DFT results

Task: estimate the ωB97M-V/SMD//B3LYP-D4 with no outer waters result for aqueous [Ti(NH3)(OH)(H2O)4]²⁺ (octahedral, doublet).
Answer: intrinsic atomic orbital charge on Ti 1.40 e, intrinsic atomic orbital charge on the ammonia ligand 0.23 e, mean intrinsic atomic orbital charge per water ligand 0.18 e, intrinsic atomic orbital charge on the hydroxide ligand -0.37 e, intrinsic atomic orbital charge on the most positive H 0.445 e and spin population on Ti 1.01